DFT results

[RPBE] silicon dangling bond with two O back-bonds and one Si back-bond near the SiO2/Si(110) interface, 1.4 Å into the amorphous SiO2 from interface 1, total charge 0, reaction: Si-H + H2O → Si-OH + H2 (remark: one path at one site in one model; the products have a lower arrangement; not checked against measurements): energy of the transition state relative to the final state = 1.48 eV, energy of the final state relative to the initial state = 0.19 eV
[LAK ΔSCF on r2SCAN geometries] amorphous In-Ga oxide (In:Ga = 1:2), O atom (neighbours Ga at 1.91 Å (which has 5 O), Ga at 1.93 Å (4 O), In at 2.21 Å (6 O), In at 2.35 Å (5 O); 2.06 Å from the defect) at an O vacancy (charge +2; the missing O was bonded to 1 In and 2 Ga; nearest metals In at 1.9 Å, Ga at 2.0 Å, Ga at 2.1 Å, In at 3.3 Å and In at 3.4 Å) (remark: not checked against measurements; a learned potential made the glass; includes a lasting rearrangement of the glass; without the cell's charged background, about 0.2 eV higher per unit of positive charge): O 1s chemical shift in binding energy, referenced to the average of all O sites in the defect-free film = 0.86 eV
[optB88-vdW//rev-vdW-DF2] Al(C2H5)Cl adsorbate on Al-terminated γ-TiAl (110) (remark: the same calculation in rev-vdW-DF2 missed its lab check): energy of formation from Al(s), CH4(g), HCl(g) and H2(g) = -1.21 eV
[DFT (r2SCAN)] amorphous ternary oxide containing indium and gallium in a mole ratio of 1 to 5, O atom (bonded to 1 In and 2 Ga; 2.50 Å from the defect) at an O vacancy holding one H (charge -1; as H on metal; the missing O was bonded to 1 In and 3 Ga; nearest metals Ga at 1.5 Å, Ga at 2.1 Å, Ga at 2.1 Å, In at 2.3 Å and In at 3.5 Å) (remark: not checked against measurements; a learned potential made the glass; metals trap two of the electrons, and in HSE06 such forms are almost never as stable as charge +1; without the cell's charged background, about 0.2 eV higher per unit of positive charge; with the core hole its sign may differ): initial-state contribution to the O 1s binding energy shift from the average over O atoms in the defect-free film = -0.29 eV, O 1s binding energy shift without final-state effects, relative to the same atom in the absence of the defect = -0.26 eV
[rev-vdW-DF2//r2SCAN+rVV10] amorphous SiO2 with 4.1 OH per nm², trichloro(cyclopentadienyl)hafnium adsorbed on a full inhibitor layer of (dimethylamino)trimethylsilane (bound by SiMe3(NMe2) + H* → SiC3H9* + C2H7N; 2.8 per nm²), less one molecule per cell,, 1.45 nm² cell (remark: not checked against measurements; one patch of a glass that a learned potential made; the slab has a lower form): molecular ΔE_ads (negative for binding) = -0.68 eV
[DFT (r2SCAN)] V_O defect in amorphous In-Ga-Zn oxide, In/Ga/Zn = 2/3/1, structure 3, 174 atoms per cell, EF = EC, μ = ½E(O2) (remark: a learned potential made the glass; not checked against measurements): sum of the lowest formation energy and the long-range migration barrier, charge +2 = 3.56 eV
[DFT (r2SCAN)] HfSiO4 (I41/amd), vacancy of Hf, net spin 1 μB at charge -1 and 0 μB at charge -2 (remark: one charge is never the lowest (negative U); this method missed its lab check): double acceptor level (−/2−) above Ev = 0.83 eV, double acceptor level (−/2−) below Ec = 5.17 eV
[r2SCAN+rVV10] (10-10)-oriented GaN with one Ga–OH bond per surface Ga and one N–H bond per surface N, etch step *Ga + *OH + HF(g) + HF(g) → *Ga-F + HF(g) + H2O(g) (HF turning OH into H2O, with a second HF as the proton's relay), 0.99 nm² supercell (remark: the saddle covers only a later part of the step): Ga-F distance at the transition state (a bond that the reaction forms) = 2.68 Å, F-H distance at the transition state (a bond that the reaction forms) = 1.17 Å, O-H distance at the transition state (a bond that the reaction forms) = 1.04 Å, F-H distance at the transition state (a bond that the reaction breaks, shorter of two) = 1.10 Å, F-H distance at the transition state (a bond that the reaction breaks, longer of two) = 1.40 Å, oxygen–gallium separation in the transition state for the bond that breaks = 1.94 Å
[HSE06 + Boltzmann transport with a constant mean free path] Cu2MgLa (P63/mmc, hexagonal), r2SCAN-relaxed structure (remark: the same calculation in r2SCAN missed its lab check; so anisotropic that a polycrystal's value can lie far from the mean): apparent Hall density at T = 295 K based on the magnitude of the average RH = 4.59 ×10²² cm⁻³, μH(295 K) per nm of mean free path = 1.04 cm²/Vs
[r2SCAN+rVV10] clean InP(001)-2×4 with mixed dimers, reaction Zn(CH3)2(g) → ZnCH3* + CH3* (dissociative adsorption; ZnCH3 goes to the P atom and CH3 to the In atom) at the two atoms of one dimer (bare In and bare P), 2.77 nm² cell (remark: not checked against measurements): E_ads of the unreacted molecule (negative = bound) = -0.60 eV, product energy referenced to the separated reactants = -1.17 eV
[optB88-vdW//PBE0-D3(BJ)] gas-phase reaction W(CH3)6 → W(CH3)5 + CH3: heat of reaction, ΔH, at 298 K = 160.3 kJ mol⁻¹
[DFT (r2SCAN)] monoclinic HfO2, oxygen-silicon pair (O_i–Si_Hf), charge -2, at a 3-fold site of O, C1 symmetry, local vibrational mode: the 2nd highest of 3: modal KE fraction (O neighbour, 1.65 Å from defect Si) = 0.36, kinetic energy distribution (KED) fraction for the Si atom in the defect = 0.28, modal KE fraction (O neighbour, 1.67 Å from defect Si) = 0.22, modal KE fraction (O neighbour, 1.64 Å from defect Si) = 0.04
[ωB97X-D3(BJ)] gaseous BiPh2⁺, singlet, cation of: diphenylbismuth: ZPE = 4.975 eV
[CCSD(T)//PBE0-D3(BJ)] gas-phase reaction SiH3(Me-amd) → SiH3 + Me-amd, Me-amd: N,N'-dimethylacetamidinato (remark: not checked against measurements; the program warned about an electronic state): DH_298 (bond dissociation enthalpy) = 400.4 kJ mol⁻¹
[r2SCAN+rVV10] thiophene adsorbed on Si(100)-(2×1), with one OH and one H on each dimer, and every OH on the same side of the row, undissociated, 0.85 molecules/nm²: closest nonbonded contact between adsorbate C and surface H = 2.21 Å
[DFT (r2SCAN)] am-InGaZnO4, O atom (bonded to 2 In and 1 Zn; 2.92 Å from the defect) at an O vacancy holding one H (charge +1; as H on metal; the missing O was bonded to 1 Ga and 3 Zn; nearest metals Zn at 1.8 Å, Zn at 1.9 Å, Zn at 2.6 Å, Ga at 3.0 Å and In at 3.4 Å) (remark: not checked against measurements; a learned potential made the glass; without the cell's charged background, about 0.2 eV higher per unit of positive charge; with the core hole its sign may differ): initial-state contribution to the O 1s binding energy shift from the average over O atoms in the defect-free film = -0.35 eV, O 1s binding energy shift without final-state effects, relative to the same atom in the absence of the defect = -0.01 eV